r2SCAN ΔSCF on r2SCAN+rVV10 geometries gives a surface O atom (bonded to 2 Si, and to Al of the adsorbate; 1.5 Å below the adsorbate-free surface's top heavy atom) beside intact adsorbed AlCl3 on (101) surface of α-cristobalite SiO2 with Si-CH3 groups at a coverage of 4.9 nm⁻² (coverage 0.61 × 10¹⁴ cm⁻²) (remark: its lab check passed, but had no case like this) a core-level O 1s binding energy (from the vacuum level of the adsorbate-free surface, calibrated to one measured line) of 538.32 eV, a core-level O 1s binding-energy shift (relative to the substrate's own line) of 1.50 eV, an initial-state part of the O 1s shift (relative to the substrate's own line) of 1.77 eV and a final-state (screening) part of the O 1s shift (relative to the substrate's own line) of -0.27 eV.